When neutral antisite tellurium on the gallium sublattice in BaGa2Se2Te2 (Cccm) (42 atoms per supercell) is calculated with PBEsol, the calculated maximum gap around the Fermi energy is 0.366 eV and the calculated E_LUMO − E_HOMO is 0.000 eV.
When CsRbTl2I4 (P2/m) is calculated with r²SCAN, the calculated maximum gap around the Fermi energy is 3.377 eV and the calculated E_LUMO − E_HOMO is 3.377 eV.
We ran HSE06 on Cl substituting for S in a sheet of Mg2Ga2S2Se3 (12.5% Cl) (remark: doubtful: the k-mesh, or the interpolation on it, may be too coarse) and found that its calculated maximum gap around the Fermi energy is 0.934 eV.
Measurements on undoped LuVO4 (I41/amd) find a band gap of 3.8 eV (single crystal). When substitutional copper on the vanadium site in zircon LuVO4 (1 out of 6) is calculated with CAM-B3LYP (remark: doubtful), the calculated maximum gap around the Fermi energy is 4.608 eV.
When B48AuSi15 (Cm) is calculated with r2SCAN+D3(BJ), the calculated maximum gap around the Fermi energy is 1.236 eV and the calculated E_LUMO − E_HOMO is 0.000 eV.
As measured, undoped SnS2 (hexagonal, P-3m1) has a band gap of 2.3 eV. We ran PBEsol on substitutional yttrium on the tin site (site 1 of 2) in SnS2 (R-3m) (1 out of 12) and found that its calculated maximum gap around the Fermi energy is 0.929 eV and its calculated E_LUMO − E_HOMO is 0.000 eV.
When substitutional bromine on the sulfur site (site 1 of 2) in Hf3ZrS2Se6 (P3m1) (1 out of 8) is calculated with HSE06+D3(BJ) (remark: doubtful: the run may have ended in a false, metastable or unconverged electronic or spin state), the calculated maximum gap around the Fermi energy is 0.578 eV, the calculated E_LUMO − E_HOMO is 0.000 eV, the total spin magnetic moment of the cell is 0.500 μB and the largest single-site spin moment (m_max) is 0.050 μB.
As measured, undoped ZnSiP2 (chalcopyrite, I-42d) has a band gap of 2.07 eV (298 K, pseudodirect, possibly indirect). When substitutional tin on the silicon site in chalcopyrite-type ZnSiP2 (25% Sn substitution) is calculated with HSE06, the calculated maximum gap around the Fermi energy is 2.000 eV and the calculated E_LUMO − E_HOMO is 2.000 eV.